Simulation summary

diamond(100)-(2×1), with one H on each dimer atom, etch step (*C)2(*CH)CH + H2O(g) → (*C)(*CH)CH(OH) + *CH (H2O breaking the C-C back bond), 1.01 nm² cell by r²SCAN+rVV10 => length of the new C-O bond in the product 1.43 Å, length of the new C-H bond in the product 1.05 Å